First-principles data

Q: What does r2SCAN on r2SCAN+rVV10 geometries give for a free-standing (111) film of 5 cation layers cut from rhombohedral (R3) HfO2 (indexed on a 5.1 × 5.1 × 5.1 Å cell, with 1 × (OH⁻ added on the positive face and H⁺ added on the negative face) per 44 Å² cell, faces named by its polarization as cut) (remark: not checked against measurements; the film left that phase as it relaxed, and what it became depends on the search)?
A: The surface excess energy per unit area relative to the parent crystal and gaseous H2O at 0 K, averaged over both sides is 0.591 J/m2 and the E − E_ref (ref.: bulk monoclinic P21/c with isolated H2O at 0 K) is 366.2 meV per cation.

Q: What does LDA on r2SCAN+rVV10 geometries give for a polar o-phase (Pca21) ZrO2 (011) film with 8 layers of metal ions and vacuum on both sides (polar axis c, with 1 HF taken up on each face per 38 Å² cell) (remark: not checked against measurements; includes the effect of the field from its faces' net charge; it may have no barrier to the lower form; only metastable)?
A: The surface excess energy per unit area relative to the parent crystal and gaseous HF at 0 K, averaged over both sides is 0.705 J/m2 and the E − E_ref (ref.: bulk monoclinic P21/c with isolated HF at 0 K) is 248.1 meV per cation.

Task: estimate the r2SCAN+rVV10 result for a polar o-phase (Pca21) Hf0.5Zr0.5O2 (111) film with 5 layers of metal ions and vacuum on both sides (polar axis c, Hf and Zr in alternate planes, with 3 NH3 taken up on each face per 45 Å² cell) (remark: not checked against measurements; includes the effect of the field from its faces' net charge).
Answer: surface excess energy per unit area relative to the parent crystal and gaseous NH3 at 0 K, averaged over both sides 0.500 J/m2, E − E_ref (ref.: bulk monoclinic P21/c with isolated NH3 at 0 K) 180.4 meV per cation and adsorption energy per NH3 relative to the bare film (negative if favorable) -1.097 eV